Q: What does r²SCAN+rVV10 give for the reaction O-SiHCl2* + N2O → O-SiCl2(OH)* + N2 (oxidant's insertion; following O-H* + SiHCl3 → O-SiHCl2* + HCl; the grafted Si is bonded to one O of the surface) on α-cristobalite SiO2(101) with 4.9 single silanols per nm² (1.63 nm² cell) (remark: not checked against measurements)?
A: The intrinsic activation energy (adsorbed state to transition state) is 2.05 eV, the energy of the transition state with respect to the infinitely separated reactants is 1.78 eV, the reverse activation energy relative to the adsorbed products is 5.71 eV and the largest energy rise from any state to any later state along the reaction coordinate, including product desorption is 2.05 eV.